Simulation summary

Q: What does HSE06 give for a two-dimensional structure of MoS<sub>2</sub>Se<sub>2</sub>Sn (using the ZrSnS<sub>2</sub>Se<sub>2</sub> cell parameters) (remark: doubtful: this k-mesh is coarse for a metal)?
A: The vacuum work function is 5.78 eV.

Q: What does r2SCAN give for a two-dimensional structure of AlBrCuP (isotropic in-plane strain of -0.5%) (remark: doubtful)?
A: The vacuum work function is 4.52 eV.